First-principles data

At the r²SCAN on HSE06 geometries level, a pair made of an O self-interstitial and a substitutional Sn impurity at the Si site in alpha-quartz silicon dioxide (charge +2, spin 1, about C1 symmetry, nucleus: O with 2 Si at 1.61 to 1.62 Å, 2.82 Å from the atom with the most spin) (remark: in a test radical the isotropic part was over 25% off the all-electron value) shows a ¹⁷O isotropic hyperfine coupling constant of -1.61 MHz and a ¹⁷O dipolar hyperfine coupling T (A∥ = a_iso + 2T) of -1.67 MHz.